RhCs3F6 (#12) by SevenNet-0 (machine-learned potential) => lowest optical phonon at the zone centre (negative if imaginary) 23.98 cm⁻¹
NbTaBa2O7 (#38) by SevenNet-l3i5 (machine-learned potential) => lowest optical phonon at the zone centre (negative if imaginary) -50.85 cm⁻¹
Os7W6 (#166) by r2SCAN => lowest optical phonon at the zone centre (negative if imaginary) -69.68 cm⁻¹
Rh4CoEuP2 (#71) by PET-OMat-S (machine-learned potential) => lowest optical phonon at the zone centre (negative if imaginary) 83.58 cm⁻¹
L12 Pd3V by MEAM (force field) => lowest optical phonon at the zone centre (negative if imaginary) 143.4 cm⁻¹
Zn2MgO3 (#156), -1.2% uniaxial strain parallel to [11-20] by PBEsol => lowest optical phonon at the zone centre (negative if imaginary) 53.40 cm⁻¹
C8H7BrO2 (#2), pressurized to 4 GPa by r²SCAN+D3(BJ) => lowest optical phonon at the zone centre (negative if imaginary) 63.92 cm⁻¹
ScLaH2ClI3 (#156) by MACE-MPA-0+D3(BJ) (machine-learned potential) => lowest optical phonon at the zone centre (negative if imaginary) 15.49 cm⁻¹
TiPo (#194) by HSE06 => lowest optical phonon at the zone centre (negative if imaginary) 73.10 cm⁻¹
InNiAu2 (#139) by PBEsol => lowest optical phonon at the zone centre (negative if imaginary) 69.99 cm⁻¹
CdZn7Te8 (R3m) by MACE-MPA-0 (machine-learned potential) => lowest optical phonon at the zone centre (negative if imaginary) 17.84 cm⁻¹
CuAuSe (#63) by MACE-MPA-0 (machine-learned potential) => lowest optical phonon at the zone centre (negative if imaginary) 38.17 cm⁻¹
Mn3FeCo2 (P4/mmm) by MEAM (force field) => lowest optical phonon at the zone centre (negative if imaginary) 129.7 cm⁻¹
Co4WNb (#216) by MACE-MPA-0 (machine-learned potential) => lowest optical phonon at the zone centre (negative if imaginary) 55.58 cm⁻¹
TiCa2O4 (#91) by SevenNet-l3i5 (machine-learned potential) => lowest optical phonon at the zone centre (negative if imaginary) 76.30 cm⁻¹
GaLi3N2 (#206), (110) plane strained biaxially by -2% by r2SCAN => lowest optical phonon at the zone centre (negative if imaginary) 156.7 cm⁻¹, mean electronic relative permittivity 4.686, long-wavelength refractive index (mean over directions) 2.165
IrSnSr2O6 (#12) by PBEsol => lowest optical phonon at the zone centre (negative if imaginary) 80.84 cm⁻¹
YRu12B6 (R-3m) by HSE06 => lowest optical phonon at the zone centre (negative if imaginary) 84.28 cm⁻¹
ZrLi2Rb2Se4 (#21) by PBEsol => lowest optical phonon at the zone centre (negative if imaginary) 28.65 cm⁻¹
Ti2ScBaO6 (#123) by MACE-MPA-0 (machine-learned potential) => lowest optical phonon at the zone centre (negative if imaginary) -247.0 cm⁻¹
ZnN6 (#5) by PET-MAD-S 1.6+D3(BJ) (machine-learned potential) => lowest optical phonon at the zone centre (negative if imaginary) 46.80 cm⁻¹
NiIr7Ge4 (#12) by SevenNet-l3i5 (machine-learned potential) => lowest optical phonon at the zone centre (negative if imaginary) 48.25 cm⁻¹
ordered Ga0.5Al0.5P0.5Sb0.5 (#115) by PBEsol => lowest optical phonon at the zone centre (negative if imaginary) 54.20 cm⁻¹
C18H10Cl2N2O4 (#14) by PET-OMAD-S+D3(BJ) (machine-learned potential) => lowest optical phonon at the zone centre (negative if imaginary) 36.43 cm⁻¹